Relaxed structures from a DFT study of an ordered monolayer of the carboxylic acid C12H24O2 (R-COOH → RCOO* + ½ H2, R = undecyl) on bare Pt(111)

They can include metastable forms, forms that only their symmetry keeps from distorting, and reference structures, such as a clean host or a free molecule. Many lattices were held, and may come from another functional. Learned potentials proposed many of the starting structures, and made any amorphous part.

A slab (12 C, 23 H, 2 O and 12 Pt atoms), relaxed in rev-vdW-DF2 with the first 6 atoms held:
49
Lattice="-4.1634 2.4037 0 0 -4.8075 0 0 0 42" pbc="T T F"
Pt 0 -3.205 1
Pt -1.388 -0.801 1
Pt -2.776 1.603 1
Pt -2.776 -1.603 3.266
Pt 0 -1.603 3.266
Pt -1.388 0.801 3.266
Pt -0.004 0 5.521
Pt -1.367 -2.39 5.564
Pt -2.778 -0.027 5.563
Pt -2.757 1.586 7.775
Pt -4.133 -0.829 7.874
Pt -1.355 -0.822 7.886
O -0.152 -3.394 9.97
O -1.295 -0.574 9.997
C -0.795 -4.338 10.537
C -1.055 -4.17 12.023
H -2.063 1.092 12.086
H -4.075 0.043 12.176
H -1.14 -0.364 12.477
C -0.048 -3.29 12.754
H -3.224 -1.386 12.767
H -1.487 -2.473 14.142
C -0.493 -2.963 14.179
H -3.519 1.27 14.335
H -0.641 -3.896 14.755
C -3.684 0.348 14.925
H -2.695 -0.147 14.991
H -0.982 -1.181 16.258
C -4.158 0.725 16.328
H -3.019 -2.253 16.478
H -0.164 -2.598 16.92
H -2.202 1.138 17.142
C -3.188 1.636 17.073
H -0.482 0.117 18.408
C -3.66 2.021 18.475
H -2.513 -0.961 18.614
H -3.827 1.103 19.07
C -2.68 -1.879 19.211
H -1.695 -2.382 19.267
C -3.126 -1.492 20.621
H -4.107 -0.981 20.573
H -1.969 0.324 20.743
H -3.291 -2.408 21.22
C -2.124 -0.594 21.34
H -1.143 -1.103 21.368
C -2.547 -0.221 22.759
H -3.514 0.311 22.761
H -1.804 0.433 23.244
H -2.664 -1.12 23.387

A slab (12 C, 23 H, 2 O and 12 Pt atoms), relaxed in rev-vdW-DF2 with the first 6 atoms held:
49
Lattice="-4.1634 2.4037 0 0 -4.8075 0 0 0 42" pbc="T T F"
Pt 0 -3.205 1
Pt -1.388 -0.801 1
Pt -2.776 1.603 1
Pt -2.776 -1.603 3.266
Pt 0 -1.603 3.266
Pt -1.388 0.801 3.266
Pt -2.782 0.008 5.522
Pt -1.423 -2.383 5.559
Pt -0.005 -0.022 5.567
Pt -0.058 -3.199 7.775
Pt -1.463 -0.802 7.871
Pt -2.849 1.598 7.893
O -1.51 -0.59 9.96
O -2.649 1.401 10.012
C -2.027 0.425 10.542
C -1.854 0.436 12.048
H -0.899 -2.436 12.066
H -0.996 -0.217 12.269
H -2.743 -0.054 12.49
H -2.577 -2.406 12.603
C -1.643 -2.992 12.667
H -0.249 -3.733 14.136
C -1.173 -3.123 14.116
H -0.173 -1.21 14.237
H -1.92 1.108 14.696
C -0.897 -1.803 14.829
H -1.823 -1.198 14.869
C -0.348 -1.999 16.242
H -3.589 -0.207 16.189
H -3.497 -2.499 16.369
H -1.067 -2.594 16.837
C -0.042 -0.696 16.972
H -0.966 -0.091 17.043
H -2.703 0.894 18.3
C -3.629 1.498 18.372
H -2.621 -1.401 18.506
H -0.172 -1.508 18.973
C -3.328 -2.006 19.105
H -0.093 -3.81 19.169
H -1.825 -2.793 20.454
C -2.761 -2.205 20.511
H -1.785 -0.284 20.652
H -3.465 1.993 21.108
C -2.491 -0.894 21.244
H -3.429 -0.31 21.288
H -0.992 -1.644 22.645
C -1.947 -1.091 22.657
H -1.77 -0.128 23.162
H -2.654 -1.669 23.275

A slab (12 C, 23 H, 2 O and 12 Pt atoms), relaxed in rev-vdW-DF2 with the first 6 atoms held:
49
Lattice="-4.1634 2.4037 0 0 -4.8075 0 0 0 42" pbc="T T F"
Pt 0 -3.205 1
Pt -1.388 -0.801 1
Pt -2.776 1.603 1
Pt -2.776 -1.603 3.266
Pt 0 -1.603 3.266
Pt -1.388 0.801 3.266
Pt -4.138 -2.388 5.516
Pt -1.372 -2.418 5.567
Pt -2.782 0.023 5.564
Pt -1.333 -0.76 7.768
Pt -2.715 -3.15 7.882
Pt -4.096 -0.763 7.89
O -2.979 -3.052 9.974
O -4.118 -1.06 9.999
C -3.727 -2.162 10.511
H -1.164 -0.435 11.641
C -0.124 -0.12 11.87
H -3.753 1.393 12.232
H -0.458 -2.879 12.459
C -0.147 -3.826 12.927
H -3.289 -1.274 13.324
H -2.143 0.712 13.696
C -1.104 0.626 14.068
H -0.972 -0.439 14.338
H -0.943 -2.264 15.067
C -0.95 -3.337 15.332
H -4.13 -1.138 15.798
H -3.039 1.487 15.874
C -2.072 -3.6 16.336
H -2.141 0.119 16.531
H -1.826 -1.777 17.482
C -1.918 -2.865 17.666
H -0.969 -3.168 18.149
H -4.028 1.997 18.146
C -3.079 1.684 18.625
H -3.176 0.593 18.792
H -2.843 -1.327 19.809
C -2.928 -2.419 19.972
H -1.972 -2.726 20.438
H -0.871 0.003 20.476
C -4.074 2.111 20.942
H -4.151 1.02 21.114
H -3.862 -0.889 22.103
C -3.915 -1.979 22.282
H -2.943 -2.256 22.73
H -1.859 0.389 22.844
C -0.877 0.122 23.269
H -0.907 -0.951 23.52
H -0.755 -4.126 24.21

A slab (24 C, 46 H, 4 O and 28 Pt atoms), relaxed in rev-vdW-DF2 with the first 14 atoms held:
102
Lattice="-9.7146 -2.4037 0 0 -4.8075 0 0 0 42" pbc="T T F"
Pt -6.939 -5.609 1
Pt -4.163 -5.609 1
Pt -8.327 -3.205 1
Pt -5.551 -3.205 1
Pt -2.776 -3.205 1
Pt 0 -3.205 1
Pt -1.388 -0.801 1
Pt -8.327 -6.41 3.266
Pt -6.939 -4.006 3.266
Pt -4.163 -4.006 3.266
Pt -1.388 -4.006 3.266
Pt -5.551 -1.603 3.266
Pt -2.776 -1.603 3.266
Pt 0 -1.603 3.266
Pt -8.336 -4.816 5.528
Pt -2.786 -4.805 5.524
Pt -0.004 -4.807 5.519
Pt -4.165 -2.41 5.521
Pt -5.589 -4.795 5.58
Pt -6.919 -2.394 5.577
Pt -1.388 -2.433 5.588
Pt -4.166 -5.598 7.777
Pt -8.369 -3.198 7.776
Pt -1.411 -0.779 7.81
Pt -6.967 -5.575 7.899
Pt -5.571 -3.181 7.901
Pt -2.799 -3.198 7.88
Pt -0.036 -3.183 7.885
O -9.518 -5.745 9.983
O -7.226 -5.653 10.004
O -3.005 -3.092 9.978
O -5.299 -3.049 10.014
C -8.372 -5.828 10.541
C -4.142 -2.879 10.527
H -9.604 -3.156 11.739
C -4.07 -2.331 11.937
H -3.192 -1.664 11.95
C -8.371 -6.204 12.012
H -4.973 -1.724 12.11
H -7.412 -1.904 12.212
H -0.783 -4.134 12.26
C -9.554 -7.09 12.417
H -8.366 -5.268 12.603
H -5.771 -4.51 12.704
H -3.255 -4.207 12.666
C -3.922 -3.402 13.028
C -5.246 -3.985 13.525
H -0.918 -2.135 13.651
H -5.908 -3.15 13.828
H -3.403 -2.945 13.887
C -9.435 -2.747 13.868
H -8.471 -3.277 14.007
H -1.825 -0.725 14.212
C -0.859 -1.257 14.323
H -4.424 -5.781 14.417
H -9.388 -6.672 14.537
H -6.94 -5.945 14.661
C -5.032 -4.91 14.724
C -6.316 -5.399 15.393
H -4.423 -4.374 15.479
H -1.877 -3.532 15.594
H -6.916 -4.525 15.715
C -0.702 -1.724 15.772
H -9.447 -4.652 15.884
H -2.8 -2.12 16.128
C -1.828 -2.64 16.249
H -5.468 -2.379 16.271
H -0.646 -0.839 16.436
C -6.038 -6.295 16.601
H -7.966 -2.474 16.641
H -5.374 -5.757 17.305
C -7.296 -1.94 17.341
H -2.853 -4.901 17.492
H -7.86 -5.856 17.681
C -1.684 -3.094 17.701
H -0.715 -3.616 17.831
H -3.788 -3.491 18
C -2.821 -4.011 18.151
H -6.438 -3.731 18.198
H -1.643 -2.207 18.362
C -6.996 -2.838 18.542
H -8.921 -3.826 18.608
H -6.317 -2.306 19.236
C -8.247 -3.283 19.299
H -3.887 -1.459 19.369
C -2.719 -4.466 19.607
H -8.809 -2.39 19.633
H -1.757 -4.992 19.763
H -4.83 -4.851 19.847
C -3.873 -5.377 20.027
H -7.386 -5.063 20.174
H -2.692 -3.579 20.27
C -7.945 -4.169 20.509
H -0.175 -2.753 20.598
H -7.267 -3.626 21.195
C -9.204 -4.6 21.26
C -3.799 -1.009 21.488
H -0.039 -1.321 21.645
H -2.857 -1.545 21.696
H -4.632 -1.682 21.752
H -8.967 -5.249 22.117
H -3.842 -4.948 22.166

A slab (24 C, 46 H, 4 O and 28 Pt atoms), relaxed in rev-vdW-DF2 with the first 14 atoms held:
102
Lattice="-5.5512 -4.8075 0 1.3878 -7.2112 0 0 0 42" pbc="T T F"
Pt -4.163 -10.416 1
Pt -2.776 -8.012 1
Pt 0 -8.012 1
Pt -4.163 -5.609 1
Pt -1.388 -5.609 1
Pt -2.776 -3.205 1
Pt 0 -3.205 1
Pt -4.163 -8.814 3.266
Pt -1.388 -8.814 3.266
Pt -2.776 -6.41 3.266
Pt 0 -6.41 3.266
Pt -4.163 -4.006 3.266
Pt -1.388 -4.006 3.266
Pt 0 -1.603 3.266
Pt -2.75 -9.6 5.513
Pt -5.534 -4.812 5.491
Pt 0 -4.805 5.543
Pt -4.162 -7.236 5.608
Pt -1.397 -7.181 5.57
Pt -2.764 -4.788 5.586
Pt -1.363 -2.403 5.564
Pt -4.131 -10.43 7.762
Pt 0.052 -7.976 7.804
Pt -4.175 -5.588 7.847
Pt -2.766 -3.179 7.847
Pt -2.751 -7.98 7.881
Pt -1.359 -5.595 7.899
Pt 0.03 -3.197 7.949
O -2.919 -2.947 9.931
O -2.704 -8.19 9.962
O -1.27 -5.48 9.99
O -0.099 -3.513 10.095
C -2.216 -9.239 10.493
C -0.718 -4.504 10.606
H -4.068 -10.956 11.567
H -3.829 -4.408 11.637
C -2.518 -9.484 11.948
C -3.111 -10.887 12.119
C -0.823 -4.552 12.13
H -3.195 -8.695 12.308
H -0.739 -6.701 12.317
H -2.368 -6.059 12.259
H -1.468 -3.703 12.421
H -1.576 -9.402 12.521
H 0.174 -4.319 12.541
C -1.368 -5.872 12.689
H -4.543 -6.168 13.291
H -0.648 -0.757 13.311
C -3.306 -11.241 13.583
C -5.213 -5.448 13.8
H -3.991 -10.516 14.064
H -3.728 -3.912 14.113
C -1.437 -5.93 14.223
H -1.33 -8.083 14.303
H -2.974 -7.449 14.307
H -2.08 -5.114 14.604
C -1.963 -7.281 14.725
H -0.435 -5.744 14.653
H 0.345 -3.131 15.106
H -1.304 -2.498 15.147
C -5.319 -5.781 15.283
C -0.297 -2.37 15.592
H 0.972 -7.434 15.777
H -4.323 -5.66 15.75
H -1.923 -9.625 16.138
H -3.563 -8.986 16.189
C -2.023 -7.468 16.246
C -2.553 -8.856 16.625
H -1.015 -7.325 16.68
H -2.659 -6.686 16.702
H -0.272 -4.783 17.019
H -1.909 -4.131 17.084
C -0.358 -2.623 17.097
H -4.897 -7.294 17.523
C -0.889 -3.996 17.493
H -0.983 -1.84 17.567
H -3.933 -4.094 17.872
H -4.178 -10.652 17.964
C -2.621 -9.158 18.126
C -3.168 -10.562 18.408
H -1.613 -9.055 18.573
H -3.253 -8.403 18.634
H -0.855 -6.362 18.941
H -2.479 -5.689 19.033
C -0.911 -4.205 19.007
C -1.454 -5.57 19.427
H 0.112 -4.077 19.408
H -1.517 -3.407 19.479
H -4.564 -5.869 19.555
H 0.748 -7.611 19.661
C -3.236 -10.945 19.888
C -5.183 -5.142 20.112
H -3.616 -3.662 20.336
H -3.858 -10.209 20.433
C -1.452 -5.779 20.939
H -1.851 -6.768 21.216
H -0.433 -5.701 21.348
H -2.065 -5.015 21.445
C -5.256 -5.558 21.581
H -0.115 -1.768 21.688
H -4.259 -5.551 22.048
H 1.04 -7.281 22.16

A slab (24 C, 46 H, 4 O and 28 Pt atoms), relaxed in rev-vdW-DF2 with the first 14 atoms held:
102
Lattice="-9.7146 -2.4037 0 0 -4.8075 0 0 0 42" pbc="T T F"
Pt -6.939 -5.609 1
Pt -4.163 -5.609 1
Pt -8.327 -3.205 1
Pt -5.551 -3.205 1
Pt -2.776 -3.205 1
Pt 0 -3.205 1
Pt -1.388 -0.801 1
Pt -8.327 -6.41 3.266
Pt -6.939 -4.006 3.266
Pt -4.163 -4.006 3.266
Pt -1.388 -4.006 3.266
Pt -5.551 -1.603 3.266
Pt -2.776 -1.603 3.266
Pt 0 -1.603 3.266
Pt -8.336 -4.822 5.524
Pt -2.786 -4.804 5.527
Pt -0.004 -4.808 5.522
Pt -4.166 -2.414 5.519
Pt -5.59 -4.8 5.58
Pt -6.918 -2.399 5.58
Pt -1.39 -2.431 5.579
Pt -4.168 -5.616 7.773
Pt -8.367 -3.216 7.775
Pt -1.41 -0.8 7.806
Pt -6.967 -5.599 7.9
Pt -5.571 -3.203 7.904
Pt -2.801 -3.22 7.874
Pt -0.032 -3.201 7.88
O -9.523 -5.737 9.981
O -7.23 -5.675 10.006
O -5.292 -3.071 10.013
O -2.997 -3.094 9.97
C -8.379 -5.827 10.541
C -4.135 -2.893 10.522
H -9.57 -3.168 11.753
C -4.064 -2.344 11.932
H -3.183 -1.681 11.95
C -8.388 -6.179 12.018
H -4.966 -1.733 12.1
H -0.795 -4.16 12.23
H -7.419 -1.849 12.242
C -9.556 -7.089 12.416
H -8.42 -5.233 12.593
H -5.775 -4.515 12.679
H -3.255 -4.218 12.67
C -3.927 -3.415 13.024
C -5.253 -4.001 13.509
H -0.908 -2.129 13.654
H -5.916 -3.169 13.819
H -3.417 -2.956 13.889
C -9.456 -2.72 13.877
H -8.486 -3.23 14.043
H -1.844 -0.729 14.192
C -0.873 -1.245 14.322
H -4.448 -5.815 14.378
H -9.44 -6.634 14.532
H -6.97 -5.943 14.628
C -5.045 -4.941 14.697
C -6.331 -5.422 15.366
H -4.427 -4.422 15.455
H -1.878 -3.529 15.571
H -6.915 -4.545 15.71
C -0.734 -1.704 15.775
H -9.471 -4.613 15.908
H -2.829 -2.133 16.096
C -1.853 -2.64 16.231
H -5.513 -2.436 16.198
H -0.707 -0.817 16.437
H -8.006 -2.488 16.603
C -6.058 -1.539 16.553
H -5.373 -5.838 17.258
C -7.316 -1.976 17.302
H -2.883 -4.913 17.439
H -7.858 -5.887 17.661
C -1.729 -3.1 17.684
H -0.757 -3.612 17.828
H -3.833 -3.513 17.948
C -2.866 -4.03 18.107
H -6.483 -3.796 18.123
H -1.708 -2.216 18.35
C -7.017 -2.896 18.487
H -8.959 -3.85 18.575
H -6.316 -2.386 19.177
C -8.265 -3.324 19.259
H -3.948 -1.491 19.31
C -2.781 -4.497 19.56
H -8.807 -2.423 19.607
H -1.823 -5.027 19.723
H -4.895 -4.881 19.771
C -3.942 -5.406 19.965
H -7.427 -5.126 20.115
H -2.76 -3.615 20.229
C -7.961 -4.221 20.461
H -0.208 -2.766 20.578
H -7.261 -3.696 21.138
C -9.218 -4.627 21.231
C -3.888 -1.034 21.428
H -2.959 -1.588 21.646
H -0.031 -1.336 21.621
H -4.736 -1.687 21.689
H -8.983 -5.279 22.086
H -3.918 -4.968 22.101

A slab (12 C, 23 H, 2 O and 16 Pt atoms), relaxed in rev-vdW-DF2 with the first 8 atoms held:
53
Lattice="-5.5512 0 0 0 -4.8075 0 0 0 42" pbc="T T F"
Pt -2.776 -3.205 1
Pt 0 -3.205 1
Pt -4.163 -0.801 1
Pt -1.388 -0.801 1
Pt -4.163 -4.006 3.266
Pt -1.388 -4.006 3.266
Pt -2.776 -1.603 3.266
Pt 0 -1.603 3.266
Pt -4.159 -2.428 5.539
Pt -1.391 -2.428 5.538
Pt -0.001 -0.039 5.523
Pt -2.773 -0.054 5.606
Pt -0.001 -3.266 7.775
Pt -2.774 -3.229 7.832
Pt -4.16 -0.827 7.897
Pt -1.391 -0.833 7.916
O -1.13 -1.084 10.019
O -4.391 -1.017 9.988
C -5.522 -1.267 10.527
H -3.711 -3.058 11.475
H -0.68 -2.718 11.881
C -5.485 -1.903 11.905
C -4.105 -2.433 12.298
H -3.397 -1.59 12.399
H -0.315 -1.17 12.641
H -2.319 -4.336 13.187
H -4.831 -4.113 13.454
C -4.148 -3.251 13.588
C -2.772 -3.761 14.02
H -2.101 -2.896 14.195
H -4.587 -2.646 14.406
H -0.935 -0.842 14.94
H -3.453 -0.71 15.086
C -2.816 -4.631 15.276
C -1.438 -0.281 15.754
H -0.802 -4.202 15.946
H -3.318 -4.07 16.089
H -5.158 -2.171 16.645
H -2.12 -2.043 16.813
C -1.483 -1.158 17.006
C -0.099 -1.616 17.469
H -5.014 -0.728 17.653
H -1.981 -0.602 17.826
H -3.805 -3.508 18.321
H -0.757 -3.381 18.541
C -0.119 -2.493 18.721
C -4.275 -2.949 19.153
H -3.636 -2.06 19.315
H -0.6 -1.939 19.552
H -4.911 -4.71 20.274
C -4.284 -3.813 20.413
H -3.269 -4.15 20.681
H -4.69 -3.255 21.272

A slab (12 C, 23 H, 2 O and 16 Pt atoms), relaxed in rev-vdW-DF2 with the first 8 atoms held:
53
Lattice="2.7756 4.8075 0 -2.7756 4.8075 0 0 0 42" pbc="T T F"
Pt 0 1.603 1
Pt -1.388 4.006 1
Pt 1.388 4.006 1
Pt 0 6.41 1
Pt 0 3.205 3.266
Pt -1.388 5.609 3.266
Pt 1.388 5.609 3.266
Pt 0 8.012 3.266
Pt -0.003 0.042 5.542
Pt -1.394 2.452 5.531
Pt 1.389 2.452 5.533
Pt 0 4.826 5.608
Pt -0.007 1.754 7.81
Pt -0.006 6.56 7.811
Pt -1.388 4.172 7.907
Pt 1.373 4.169 7.925
O 1.635 3.943 10.034
O -1.626 3.964 10.001
C 0.015 8.555 10.545
H -0.784 2.271 11.641
H -0.585 7.018 11.839
C 0.033 7.932 11.93
C -1.349 2.772 12.448
H -0.516 8.594 12.623
H -0.786 3.696 12.677
H 0.583 1.053 13.395
H 0.825 5.743 13.409
C 1.371 6.671 13.675
C -0.02 1.497 14.212
H 0.515 2.42 14.512
H 0.779 7.149 14.481
H 2.183 4.41 15.09
H -0.843 4.54 15.131
C -0.065 0.529 15.395
C -1.459 4.975 15.942
H 2.097 5.775 16.206
H -0.936 5.902 16.252
H 0.759 7.877 16.804
H 0.504 3.246 16.879
C -1.509 4.002 17.121
C -0.131 3.661 17.687
H -2.142 4.43 17.922
H 0.371 4.593 18.014
H -0.687 1.747 18.536
H -0.948 6.708 18.564
C -0.169 2.674 18.855
C 1.22 2.318 19.388
H -0.782 3.096 19.675
H 1.735 3.246 19.702
H -2.104 5.205 20.266
C -1.592 6.139 20.554
H -0.578 5.874 20.894
H 0.64 1.754 21.415

A slab (12 C, 23 H, 2 O and 16 Pt atoms), relaxed in rev-vdW-DF2 with the first 8 atoms held:
53
Lattice="-5.5512 0 0 0 -4.8075 0 0 0 42" pbc="T T F"
Pt -2.776 -3.205 1
Pt 0 -3.205 1
Pt -4.163 -0.801 1
Pt -1.388 -0.801 1
Pt -4.163 -4.006 3.266
Pt -1.388 -4.006 3.266
Pt -2.776 -1.603 3.266
Pt 0 -1.603 3.266
Pt -1.404 -2.447 5.543
Pt -5.542 -0.032 5.527
Pt -2.782 -0.014 5.541
Pt -4.153 -2.405 5.595
Pt -0.021 -3.267 7.819
Pt -1.373 -0.866 7.801
Pt -2.768 -3.27 7.91
Pt -4.175 -0.865 7.897
O -2.813 -3.526 10.025
O -4.074 -0.639 9.99
C -3.387 -4.532 10.563
H -1.723 -1.459 11.561
C -3.183 -4.728 12.046
H -1.011 -4.751 12.146
C -1.848 -0.649 12.304
H -4.017 -0.534 12.42
H -3.197 -3.752 12.557
H -0.102 -2.504 13.274
C -1.807 -1.242 13.714
H -2.59 -2.019 13.796
C -0.454 -1.845 14.093
H -5.256 -1.034 14.18
H -2.08 -0.465 14.455
H -4.228 -3.745 15.021
H -1.195 -3.484 15.294
C -0.494 -2.634 15.402
C -4.678 -3.154 15.844
H -3.995 -2.297 16.009
H -0.919 -1.996 16.202
H -2.877 -0.261 16.732
H -5.39 -0.076 16.932
C -4.728 -4.014 17.107
C -3.351 -4.502 17.559
H -2.694 -3.629 17.741
H -5.201 -3.438 17.928
H -1.526 -1.601 18.427
H -4.031 -1.453 18.625
C -3.386 -0.572 18.811
C -2 -1.042 19.256
H -1.356 -0.16 19.432
H -3.868 -0.015 19.638
H -2.663 -2.807 20.354
C -2.035 -1.914 20.51
H -1.028 -2.257 20.796
H -2.455 -1.359 21.365
